r²SCAN predicts that rhombohedral Ca3Ta3WN8 (R-3m) has a resistivity times mean free path along worst axis of 31.4 ×10⁻¹⁶ Ω m².
r²SCAN predicts that tetragonal RhPt12Sb3 (P4/mmm) has a resistivity times mean free path along worst axis of 58.8 ×10⁻¹⁶ Ω m² and a spin polarisation of current of 0.0 %.
r²SCAN predicts that trigonal YAg3Zn8 (P3m1) has a resistivity times mean free path along worst axis of 18.5 ×10⁻¹⁶ Ω m².
r2SCAN+rVV10 predicts that CuPd2F11 (Ibam) has a resistivity times mean free path along worst axis of 137 ×10⁻¹⁶ Ω m² and a spin polarisation of current of 99 %.
r²SCAN gives Ru2Ga13 (P-1) a resistivity times mean free path along worst axis of 62.0 ×10⁻¹⁶ Ω m².
r²SCAN gives orthorhombic Zn3Al13 (Amm2) a resistivity times mean free path along worst axis of 7.43 ×10⁻¹⁶ Ω m².
r²SCAN gives trigonal Zr6CO2 (P-31m) a resistivity times mean free path along worst axis of 17.4 ×10⁻¹⁶ Ω m².
r²SCAN predicts that orthorhombic iron platinum (Pmma) has a resistivity times mean free path along worst axis of 12.5 ×10⁻¹⁶ Ω m² and a spin polarisation of current of 57 %.
r²SCAN gives monoclinic Y4Ni6Al23 (C2/m) a resistivity times mean free path along worst axis of 43.8 ×10⁻¹⁶ Ω m².
r²SCAN predicts that monoclinic Nd3Pd5Sn5 (C2/m) has a resistivity times mean free path along worst axis of 62.2 ×10⁻¹⁶ Ω m².
r²SCAN gives tetragonal NbPd6Zn (P4/mmm) a resistivity times mean free path along worst axis of 29.7 ×10⁻¹⁶ Ω m².
r²SCAN gives monoclinic Tl2CaIrO6 (P2_1/c) a resistivity times mean free path along worst axis of 72.2 ×10⁻¹⁶ Ω m² and a spin polarisation of current of -24 %.
r2SCAN+U predicts that Sr3YCo2O8 (Pm) has a resistivity times mean free path along worst axis of 689 ×10⁻¹⁶ Ω m² and a spin polarisation of current of 100 %.
r²SCAN gives LaY2Ni (P4/mmm) a resistivity times mean free path along worst axis of 17.3 ×10⁻¹⁶ Ω m².
r²SCAN predicts that tetragonal ordered ScMg0.75Zn0.25 (P4/mmm) has a resistivity times mean free path along worst axis of 28.1 ×10⁻¹⁶ Ω m².
r²SCAN gives hexagonal MgAl2 (P6_3/mmc) a resistivity times mean free path along worst axis of 13.8 ×10⁻¹⁶ Ω m².